DFT results

cubic LiLuPt2 (Fm-3m, #225) by r²SCAN -> ΔHf -1.00 eV atom⁻¹
orthorhombic SrCu2O4 (Ibam, #72) by GGA-PBEsol -> ΔHf -1.31 eV atom⁻¹
trigonal NaZn3ScS5 (P-3m1, #164) by r²SCAN -> ΔHf -1.38 eV atom⁻¹
cubic LiCa2PdH6 (Fm-3m, #225) by r²SCAN -> ΔHf -0.48 eV atom⁻¹